Computed values

When the Si-for-C substitution in the near-interface region of the SiO2/4H-SiC(1-100) stack (interface 2, 2.1 Å deep in SiC (4H polytype), site with Si coordination number 4) is calculated with hybrid DFT (HSE06) (remark: one site in one model; includes a wider rearrangement of the stack; its rebonding leaves an atom further out short of a bond; not converged with the cell's size; its depth differs with its charge; this method missed its lab check), the U_eff = E(q+1) + E(q−1) − 2E(q) at q = +3 is -0.39 eV. When V_In near the Al2O3/In0.5Ga0.5As(110) interface (2.6 Å from interface 2 on the In0.5Ga0.5As side, lower In0.5Ga0.5As (110) abutting Al2O3, 4×As coordination) is calculated with HISS (remark: one site in one model; the defect moves or rebonds away from this site; includes a wider rearrangement of the stack; the same calculation in HSE06 missed its lab check), the U_eff = E(q+1) + E(q−1) − 2E(q) at q = +1 is 1.40 eV.